Calculated properties

compound	space group	theory	tuned fraction of short-range exact exchange [%]	spatial spread of the Wannier orbital on which the hybrid functional is tuned [Å²]
rhombohedral sodium hexafluoroantimonate	R-3, No. 148	an optimally tuned hybrid (PBE-based)	47.6	4.22
double perovskite barium calcium tungstate	Fm-3m, No. 225	an optimally tuned hybrid (PBE-based)	22.2	1.44